## Ca5Ga6O14 (space group Cmc21)
r2SCAN results
energy separation between the two highest valence bands: 0.00 eV

## CaHf(PO4)2 (space group C2/m)
r2SCAN results
energy separation between the two highest valence bands: 0.32 eV

## KScMo2O8 (space group P-3m1)
r2SCAN results
energy separation between the two highest valence bands: 0.01 eV

## CsRb2Ag3P2 (space group R-3m)
r2SCAN+rVV10 results
energy separation between the two highest valence bands: 0.00 eV

## Zn2(AsO4)(OH) (space group Pnnm)
r2SCAN results
energy separation between the two highest valence bands: 0.00 eV

## Sc3Cu3Sb4 (space group I-43d)
r2SCAN results
energy separation between the two highest valence bands: 0.00 eV

## LiBe2AlSe4 (space group I-42m)
r2SCAN results
energy separation between the two highest valence bands: 0.00 eV

## Cs3PrY2Se6 (space group C2/m)
r2SCAN+rVV10 results
energy separation between the two highest valence bands: 0.00 eV

## Ag3AlS3 (space group P21/c)
r2SCAN results
energy separation between the two highest valence bands: 0.20 eV

## NaLaMgTeO6 (space group P21/m)
r2SCAN results
energy separation between the two highest valence bands: 0.00 eV

## KPb2(CO3)2F (space group P63/mmc)
r2SCAN+rVV10 results
energy separation between the two highest valence bands: 0.00 eV

## LaSb3O9 (space group Cmcm)
r2SCAN results
energy separation between the two highest valence bands: 0.00 eV

## SmBr2F (space group R3m)
r2SCAN+rVV10 results
energy separation between the two highest valence bands: 0.12 eV

## FrRb2Au3Sb2 (space group R-3m)
r2SCAN+rVV10 results
energy separation between the two highest valence bands: 0.21 eV

## KThReN4 (space group P21/m)
r2SCAN results
energy separation between the two highest valence bands: 0.02 eV

## C14H11NO2 (space group P-1)
r2SCAN+rVV10 results
energy separation between the two highest valence bands: 0.00 eV

## Rb2SrZn2Se4 (space group C2/m)
r2SCAN+rVV10 results
energy separation between the two highest valence bands: 0.11 eV

## RbSO2Br (space group Pmmn)
r2SCAN+rVV10 results
energy separation between the two highest valence bands: 0.00 eV

## La3YSe6 (space group Pnnm)
r2SCAN+rVV10 results
energy separation between the two highest valence bands: 0.10 eV

## V2Te2O9 (space group P21/c)
r2SCAN results
energy separation between the two highest valence bands: 0.00 eV

## C18H17BrN2O2 (space group P21)
r2SCAN+rVV10 results
energy separation between the two highest valence bands: 0.00 eV

## Tl3Mg2SnF9 (space group P-3m1)
r2SCAN results
energy separation between the two highest valence bands: 1.05 eV

## Ba2Ta2O7 (space group C2/m)
r2SCAN results
energy separation between the two highest valence bands: 0.00 eV

## (C6H8N2)(C6I2F4) (space group P-1)
r2SCAN+rVV10 results
energy separation between the two highest valence bands: 0.17 eV

## Na2LiSb (space group P63/mmc)
r2SCAN+rVV10 results
energy separation between the two highest valence bands: 0.00 eV

## PON (space group Cc)
r2SCAN results
energy separation between the two highest valence bands: 0.07 eV

## BiPS4 (space group Ibca)
r2SCAN+rVV10 results
energy separation between the two highest valence bands: 0.00 eV

## K2NaGaAs2 (space group Ibam)
r2SCAN+rVV10 results
energy separation between the two highest valence bands: 0.05 eV

## Cs2RbH3 (space group I4/mmm)
r2SCAN+rVV10 results
energy separation between the two highest valence bands: 0.07 eV

## C12H20F2GeN2O2 (space group C2/c)
r2SCAN+rVV10 results
energy separation between the two highest valence bands: 0.00 eV

## RbNa2LiCl4 (space group Cmcm)
r2SCAN+rVV10 results
energy separation between the two highest valence bands: 0.00 eV

## Rb6Pd2O5 (space group Cm)
r2SCAN results
energy separation between the two highest valence bands: 0.12 eV